Computed values

Compound	Symmetry	Case	Theory	Frequency of the lowest Γ-point optical mode (negative values denote imaginary frequencies) [cm⁻¹]
Sb2Se2Te	R-3m	+4.5% [11-20]/[0001] shear strain	MACE-MPA-0+D3(BJ) (machine-learned potential)	56.19